Calculated properties

Formula; Space group; System; Theory; Remark; Result
orthorhombic Ca₈SnN₂; Immm, no. 71; -; r2SCAN+rVV10; -; formation enthalpy -0.70 eV/atom
monoclinic HoCuO₂; P2₁/c, no. 14; -; r2SCANh; -; ρ 8.03 g/cm³
rhombohedral Ir₂Cu₃; R3̄m, no. 166; -; DFT-r2SCAN; -; bulk modulus B_0 228 GPa
orthorhombic In₄S₃; Pnnm, no. 58; start: r²SCAN; GW (G0W0@r2SCAN); -; calculated band gap E_g 1.34 eV
triclinic TiV₁₉O₂₀; P1̄, no. 2; -; r2SCAN+U; -; "shear modulus μ 89 GPa; Young's modulus of elasticity 231 GPa"
monoclinic BaCuB₂O₅; C2, no. 5; -; DFT-HSE06; -; calculated band gap E_g 3.88 eV
monoclinic RbY₅Te₁₄; P2₁/m, no. 11; -; r2SCAN+rVV10; -; volume per atom 32.4 Å³/atom
monoclinic Bi₂NbO₄Cl₃ (001); P2₁/m, no. 11; -; band alignment in G0W0 (on r2SCAN's bands); -; "ionization energy (G0W0) 8.57 eV; G0W0 electron affinity 5.25 eV"
monoclinic Th₃As₅S; C2/m, no. 12; -; DFT-r2SCAN; -; calculated band gap E_g 0.00 eV
Na14Cd3Sb4O20; P-1; -; DFT-r2SCAN; -; total magnetic moment per atom 0.00 μ_B/atom
orthorhombic Co₆Pt₂Si (010); Cmcm, no. 63; -; DFT-r2SCAN; -; γ_surf 1.94 J/m^2
monoclinic OsRe₂I₉; P2₁/m, no. 11; -; DFT-HSE06; -; calculated band gap E_g 1.09 eV
triclinic CrZr₃₁O₁₅N₃₃; P1, no. 1; -; DFT-r2SCAN; the magnetic order is undecided; highest magnetic moment on any atom 1.05 μ_B
rhombohedral Mg₂ScTaO₆; R3, no. 146; -; DFT-r2SCAN; -; "ε_∞ 4.01; lowest optical phonon frequency ω_opt(Γ) 197 cm-1; highest zone-centre phonon wavenumber with the longitudinal-optical (LO) correction 797 cm-1"
rhombohedral Y₃ScO₆; R3̄, no. 148; -; DFT-HSE06; -; calculated minimum vertical gap between the valence and conduction bands 6.22 eV
triclinic AgBi₂TaTe₂O₁₀; P1̄, no. 2; -; DFT-HSE06; -; formation enthalpy -1.33 eV/atom
orthorhombic HfGe₇O₁₆; Fmmm, no. 69; -; DD-r2SCANH with spin-orbit coupling; -; calculated band gap E_g 4.81 eV
tetragonal LiIn₄Al₃As₆Te₂; P4̄m2, no. 115; -; r2SCAN+rVV10; -; formation enthalpy -0.52 eV/atom
CsNa3In4Te8; P4/mcc; -; r2SCAN+rVV10; -; "shear modulus μ 7 GPa; Young's modulus of elasticity 19 GPa"
Fe28Ga5Te8; P4/m; -; DFT-r2SCAN; -; "shear modulus μ 29 GPa; Young's modulus of elasticity 73 GPa"
Ti2Ni4Pd5Al; P4/mmm; (001) surface, no spin; DFT-r2SCAN; -; γ_surf 2.02 J/m^2
tetragonal FeNiSi₄; P4/mmm, no. 123; dilute-limit As incorporation; DFT-r2SCAN; -; "As solution enthalpy 0.56 eV; enthalpy of solution of As at saturation 0.71 eV; misfit volume of As 2.9 Å3; ΔH_sol(saturation) − ΔH_sol(elemental reference) 0.14 eV"
trigonal barium antimonate; P3̄1m, no. 162; -; DFT-r2SCAN; -; calculated band gap E_g 3.79 eV
MgPt4Ga; I4/mmm; (001) surface; DFT-r2SCAN; -; work function Φ 4.68 eV